When AgPbTeF in #129 is calculated with DFT-PBEsol, the K0 is 59 GPa.
We ran DFT-PBEsol on K₂HfH₆ in #189 (+1% biaxial strain in the (0001) plane) and found that its cell volume per atom is 12.5 Å3/atom.